compound  system  method  remark  result
C2/m MnPS3(001) on 6H SiC(0001)B  -  r²SCAN+rVV10  -  work of separation W_sep 0.53 J/m2; shortest interfacial contact distance 2.37 Å; potential step due to the interface dipole -0.73 eV
interfacial H interstitial, Ti5Si3(0001) on Si(111)  0.49 x 10^14 cm^-2  r2SCAN  an idealized interface; this method failed its lab check  change in n-type Schottky barrier height (doped − undoped) -0.01 eV
crystalline MoZrC2/a-ZrO2 interface, with 2 interfacial O atoms per nm²  -  r2SCAN  a learned potential made the glass  Φm of the separated electrode 4.694 eV; work per unit area to separate the interface without relaxation 3.866 J/m2
Pbcn Mo2C(010) on Pm-3m TiIr3(111)  -  r²SCAN+rVV10  -  work of separation W_sep 5.00 J/m2; shortest interfacial contact distance 2.04 Å; work function of Mo2C minus that of TiIr3 -0.66 eV
F-43m ZnSe(110) on Pnma Sb2Se3(100)  -  r²SCAN+rVV10  -  work of separation W_sep 0.28 J/m2; shortest interfacial contact distance 2.64 Å; potential step due to the interface dipole 0.83 eV
Y2GeO5 (20-1) on top of AlP (110)  -  r²SCAN+rVV10 with HSE06 band edges  -  valence-band offset (Y2GeO5 minus AlP) -2.39 eV; conduction-band offset (Y2GeO5 minus AlP) 1.21 eV
P-31m Ta2N(0001) on P21/c La2Si2O7(001)  -  r²SCAN+rVV10  -  shortest interfacial contact distance 2.05 Å; potential step due to the interface dipole 1.97 eV
Sn (101)/monoclinic ZrO2 (110)  -  r²SCAN+rVV10  this method failed a lab check: work of separation  work of separation W_sep 0.75 J/m2